* FeNb2O6 (space group C2/m, No. 12), (001) facet, t_film = 11.9 Å: DFT (PBEsol) E_surf 1.0 J/m2
* Sr2CdO3 (space group P-3m1), (10-10) surface, 9.2 Å film: HSE06 hybrid DFT E_surf 1.2 J/m2
* W2B3 (space group Imm2, No. 44), (100) facet, t_film = 4.5 Å: N12 (remark: doubtful: it includes the strain energy of another functional's geometry) E_surf 4.1 J/m2
* rock-salt KBr (space group Fm-3m, No. 225), (001) facet, t_film = 16.4 Å: WC E_surf 0.1 J/m2
* YC (space group C2/m), (010) surface, 3.5 Å film: r2SCAN meta-GGA E_surf 1.3 J/m2
* Sc3Zn4Si2 (space group P-62m, No. 189), (10-10) facet, t_film = 22.2 Å: HISS (remark: doubtful: it includes the strain energy of another functional's geometry) E_surf 1.6 J/m2
* ScPdAg (space group Cmcm, No. 63), (001) facet, t_film = 10.7 Å: DFT (PBEsol) E_surf 1.5 J/m2
* BeTlCl3 (space group C2/m), (110) surface, 13.5 Å film: WC (remark: doubtful: it includes the strain energy of another functional's geometry) E_surf 0.1 J/m2